First-principles data

| Crystal | Symmetry | Case | Method | Remark | Result |
|---|---|---|---|---|---|
| Sn2S3Se | - | point defect I_Se in a sheet, substituted fraction x = 1/6 | HSE06 | doubtful: it includes the strain energy of another functional's geometry | substitutional energy 0.58 eV |
| orthorhombic HfPd2Cu(100) | Pmmn | 9.1 Å thick film | r²SCAN+SOC | doubtful: it includes the strain energy of another functional's geometry | E_surf 1.74 J m⁻² |
| β-MoGe2 | I4/mmm | Au substituting for Mo, 1 in 16 | SOGGA | doubtful: it includes the strain energy of another functional's geometry | substitutional energy 2.49 eV |
| RuB2 | - | (110) film, about 7 Å thick | HSE06 | - | calculated band gap 0.00 eV |